Formula; Case; Theory; Remark; Result
thermal ALD of Ir on Ir(111) using IrF6 and (CH3)2NNH2; doses: 10 Pa for 2 s then 100 Pa for 10 s, with 5 s purges; a mean-field microkinetic model on rev-vdW-DF2 (worse than guessing on published processes); "this model missed its lab check; no growth of Ir, with solid C favoured; that may be false, as this functional puts deposition too far uphill"; "net areal density of Ir atoms added per cycle at 100 °C 0.00 atoms/nm²; net areal density of Ir atoms added per cycle at 200 °C 0.00 atoms/nm²; net areal density of Ir atoms added per cycle at 300 °C 0.00 atoms/nm²; net areal density of Ir atoms added per cycle at 400 °C 0.00 atoms/nm²"
amorphous In-Ga-Zn-O (In:Ga:Zn = 1:1:4); "Zn atom (bonded to 4 O; 3.98 Å from the defect) at interstitial H (charge -1; as H on metal; nearest metals Zn at 1.7 Å, Zn at 1.8 Å, Zn at 2.4 Å, Zn at 2.6 Å and Zn at 2.6 Å)"; LAK on r2SCAN geometries; "such values missed their lab check; a learned potential made the glass; usually not the lowest form at this charge"; ⁶⁷Zn NMR quadrupolar coupling parameter C_Q -19.6 MHz